DFT results

## CsBSe₂ (space group C2/c)
r2SCAN+rVV10 results
conduction-band effective mass: 0.71 m0

## SrMnCr2O8 (space group P-3m1)
r2SCAN+U results
conduction-band effective mass: 2.90 m0

## C₉H₁₃NO₂S (space group P2₁)
r2SCAN+rVV10 results
conduction-band effective mass: 6.20 m0

## Cs₂HgSn₃S₈ (space group P2₁2₁2₁)
r2SCAN+rVV10 results
conduction-band effective mass: 0.33 m0

## Sr₅In₂P₆ (space group Pbam)
r2SCAN+rVV10 results
conduction-band effective mass: 0.39 m0

## InTeCl (space group P2₁/c)
r2SCAN+rVV10 results
conduction-band effective mass: 1.40 m0

## Cs₂Cu₂Te₃ (space group P1̄)
r2SCAN+rVV10 results
conduction-band effective mass: 0.48 m0

## KTlB₂Cl₈ (space group R3̄)
r2SCAN+rVV10 results
conduction-band effective mass: 3.20 m0

## KNa₂PO₃S (space group Cm)
r²SCAN results
conduction-band effective mass: 0.44 m0

## Ni₂Pt₃O₈ (space group C2/m)
r2SCAN+U results
conduction-band effective mass: 1.50 m0

## Ca₃Co₄O₉ (space group P1)
r2SCAN+U results
conduction-band effective mass: 29.00 m0

## sodalite-type Sr₄Al₆O₁₂Se
r²SCAN results
conduction-band effective mass: 0.42 m0

## CsCaUCl₆ (space group P3̄1c)
r2SCAN+U results
conduction-band effective mass: 11.00 m0

## K11LiMn4O16 (space group I-42m)
r2SCAN+U results
conduction-band effective mass: 43.00 m0

## C8H16Au2N8Pt (space group P-1)
r2SCAN+rVV10 results
conduction-band effective mass: 0.54 m0

## Pb₂HgNpO₈ (space group Cmmm)
r²SCAN results
conduction-band effective mass: 1.50 m0

## KBa₂PaSe₅ (space group Immm)
r2SCAN+rVV10 results
conduction-band effective mass: 5.10 m0

## C₆H₁₂N₂O₄ (space group P2₁)
r2SCAN+rVV10 results
conduction-band effective mass: 3.30 m0

## K₂MgSnS₄ (space group I4̄)
r2SCAN+rVV10 results
conduction-band effective mass: 0.47 m0

## Np₂O(PO₄)₂ (space group Cmce)
r²SCAN results
conduction-band effective mass: 13.00 m0

## NaCuZn₂Cl₆ (space group C2/c)
r2SCAN+rVV10 results
conduction-band effective mass: 0.43 m0

## AgZrBr₆ (space group C2/m)
r2SCAN+rVV10 results
conduction-band effective mass: 2.60 m0

## Be₃Mn₄Si₃O₁₂Se (space group P4̄3n)
r2SCAN+U results
conduction-band effective mass: 0.45 m0

## Na₂CaMgF₆ (space group P2₁/c)
r²SCAN results
conduction-band effective mass: 0.57 m0